Calculations on gaseous LaBr2 (name: lanthanum dibromide) with ωB97X-D3(BJ) yield a centre-to-ligand La–Br distance of 2.699 angstrom and a θ_Br-La-Br of 118 degrees.